| Crystal | Symmetry | Case | Theory | Remark | Result |
|---|---|---|---|---|---|
| Ba2FeBiO6 | I4/mmm, No. 139 | neutral point defect V_O, simulation box of 30 atoms | DFT (r2SCAN) | not the ground state; doubtful: the result may have an error that comes from the set-up or the analysis | avg. 1NN radial relaxation around the defect (+ outward, − inward) 0.142 Å |
| AgIn2Te3I | P1, No. 1 | neutral point defect V_Te (next to 3 In), simulation box of 28 atoms | DFT (PBEsol) | - | avg. 1NN radial relaxation around the defect (+ outward, − inward) -0.553 Å; largest host-atom relaxation distance 1.034 Å |
| In7AlP7As | Pm | neutral As-on-P antisite (site 2 of 7), 32-atom cell | DFT (r2SCAN) | - | avg. 1NN radial relaxation around the defect (+ outward, − inward) 0.052 Å; largest host-atom relaxation distance 0.076 Å |
| ScPt12Sn3 | P4/mmm | neutral Sn vacancy (site 2 of 2), 32-atom cell | DFT (r2SCAN) | - | avg. 1NN radial relaxation around the defect (+ outward, − inward) -0.064 Å; largest host-atom relaxation distance 0.154 Å |
| Rh3NiAl4 | P4/mmm, No. 123 | neutral point defect Al_Ni, simulation box of 32 atoms | DFT (r2SCAN) | - | avg. 1NN radial relaxation around the defect (+ outward, − inward) 0.096 Å; largest host-atom relaxation distance 0.096 Å |
| Ca2Zn3Ga4Sn | P-4m2, No. 115 | neutral point defect Sn_Ca, simulation box of 30 atoms | DFT (r2SCAN) | - | avg. 1NN radial relaxation around the defect (+ outward, − inward) 0.013 Å; largest host-atom relaxation distance 0.087 Å |
| silver gallium telluride (AgGaTe2) | R3m, No. 160 | neutral point defect V_Ga, simulation box of 28 atoms | DFT (r2SCAN) | - | avg. 1NN radial relaxation around the defect (+ outward, − inward) -0.057 Å; largest host-atom relaxation distance 0.429 Å |
| Ti5Nb5Si6 | Cm | neutral Si vacancy (site 1 of 4), 48-atom cell | DFT (r2SCAN) | - | avg. 1NN radial relaxation around the defect (+ outward, − inward) 0.013 Å; largest host-atom relaxation distance 0.230 Å |
| CoPtNi2Al4 | I4/mmm | neutral Al vacancy, 32-atom cell | DFT (r2SCAN) | - | avg. 1NN radial relaxation around the defect (+ outward, − inward) 0.007 Å; largest host-atom relaxation distance 0.100 Å |
| Sr3CoIrO6 | R-3c, No. 167 | neutral point defect V_Co, simulation box of 44 atoms | DFT (r2SCAN) | - | avg. 1NN radial relaxation around the defect (+ outward, − inward) 0.183 Å; largest host-atom relaxation distance 0.204 Å |
| ordered W0.75Mo0.25S1.5Se0.5 | P-6m2, No. 187 | neutral point defect W_Se, simulation box of 36 atoms | r²SCAN+rVV10 | - | avg. 1NN radial relaxation around the defect (+ outward, − inward) -0.138 Å; largest host-atom relaxation distance 0.143 Å |
| Mg3Ni8Sn | Cm, No. 8 | neutral point defect V_Ni (site 3 of 4), simulation box of 36 atoms | DFT (r2SCAN) | - | avg. 1NN radial relaxation around the defect (+ outward, − inward) -0.052 Å; largest host-atom relaxation distance 0.088 Å |